Within MACE-MPA-0 (machine-learned potential), Sn2CaTe3 (10-10) (P-3m1) (15.4 Å slab) is found to have a surface formation energy of 0.3 J/m2.
Within PET-MAD-S 1.6 (machine-learned potential), PdNbTiHf (110) (P4mm) (11.5 Å slab) is found to have a surface formation energy of 2.0 J/m2.
Zn2Pd3Nb (110) (P4/mmm) (6.0 Å slab) was studied in HSE06 (remark: doubtful: it includes the strain energy of another functional's geometry), where its surface formation energy equals 1.7 J/m2.
WV (110) (P4/nmm) (8.7 Å slab) was studied in rev-vdW-DF2 (remark: doubtful: it includes the strain energy of another functional's geometry), where its surface formation energy equals 3.2 J/m2.
Ni2SnSe3 (0001) (P-3m1) (5.1 Å slab) was studied in PBEsol, where its surface formation energy equals 0.4 J/m2.
Within PET-OMat-S (machine-learned potential), Sc2SiSe (11-20) (R-3m) (11.3 Å slab) is found to have a surface formation energy of 1.2 J/m2.
Within PBEsol, VMnInF6 (11-20) (P312) (8.2 Å slab) is found to have a surface formation energy of 0.4 J/m2.
IrBa2O4 (001) (I4/mmm) (13.2 Å slab) was studied in MACE-MPA-0 (machine-learned potential), where its surface formation energy equals 0.4 J/m2.
Within r2SCAN, the (100) surface of Sc6Zr2O (C2/m) (17.4 Å film) is found to have a surface formation energy of 1.4 J/m2.
The (100) surface of CuIn5 (I4/mcm) (3.5 Å film) was studied in r2SCAN+SOC (remark: doubtful: it includes the strain energy of another functional's geometry), where its surface formation energy equals 0.6 J/m2.
MnBaP2S8 (11-20) (P-3) (8.7 Å slab) was studied in HSE06 (remark: doubtful: it includes the strain energy of another functional's geometry), where its surface formation energy equals 0.3 J/m2.
Within vdW-DF, InZn2Ba4 (10-11) (R-3m) (14.6 Å slab) (remark: doubtful: it includes the strain energy of another functional's geometry) is found to have a surface formation energy of 0.6 J/m2.
Within PET-OMAD-S (machine-learned potential), the (110) surface of ZrPtPdIn (F-43m) (4.6 Å film) is found to have a surface formation energy of 1.3 J/m2.
InHf2B2 (110) (Cmmm) (9.1 Å slab) was studied in PBEsol, where its surface formation energy equals 2.4 J/m2.
The (100) surface of La4Ag3Sn (I4/mmm) (5.4 Å film) was studied in r2SCAN+SOC (remark: doubtful: it includes the strain energy of another functional's geometry), where its surface formation energy equals 0.8 J/m2.
W2Ti (001) (I4/mmm) (9.5 Å slab) was studied in r2SCAN+SOC, where its surface formation energy equals 4.6 J/m2.
CuYBaSe3 (010) (P21/m) (8.2 Å slab) was studied in PET-OMat-S (machine-learned potential), where its surface formation energy equals 0.5 J/m2.
Within LDA, Zn2MgTe3 (010) (Cc) (13.2 Å slab) (remark: doubtful: it includes the strain energy of another functional's geometry) is found to have a surface formation energy of 0.4 J/m2.
Within HSE12, BiTlLiCs (11-20) (R3m) (7.3 Å slab) (remark: doubtful: it includes the strain energy of another functional's geometry) is found to have a surface formation energy of 0.3 J/m2.
Within HSE03, Hf5C4N (001) (I4/m) (9.2 Å slab) (remark: doubtful: it includes the strain energy of another functional's geometry) is found to have a surface formation energy of 1.8 J/m2.
The (100) surface of Ba8Au2P (C2/m) (13.2 Å film) was studied in HSE06 (remark: doubtful: it includes the strain energy of another functional's geometry), where its surface formation energy equals 0.2 J/m2.
CuTiGeSi (101) (P4/nmm) (10.0 Å slab) was studied in BEEF-vdW (remark: doubtful: it includes the strain energy of another functional's geometry), where its surface formation energy equals 1.8 J/m2.
Within PBEsol, Rh2SrO6 (11-20) (P-31m) (10.4 Å slab) (remark: doubtful) is found to have a surface formation energy of 1.1 J/m2.
Within HSE06, Mo8WNb2 (100) (C2/m) (7.8 Å slab) (remark: doubtful: it includes the strain energy of another functional's geometry) is found to have a surface formation energy of 3.4 J/m2.